Computed values

| Formula | Space group | Theory | Cell length a [Å] | Length of lattice vector c [Å] | Calculated density [g cm⁻³] | Average distance from each atom to its closest neighbor [Å] | Distance from strontium to the closest atom in its first coordination shell [Å] | First-shell Sr bond distance (max.) [Å] | observed |
|---|---|---|---|---|---|---|---|---|---|
| tetragonal SrTiO3 | I4/mcm | PBE | 5.564 | 7.900 | 4.984 | 2.115 | 2.677 | 2.902 | a = 5.51, c = 7.798 Å (tetragonal, below 105 K); SrTiO3 (perovskite, Pm-3m): density 5.12 g/cm³ (from unit-cell volume) |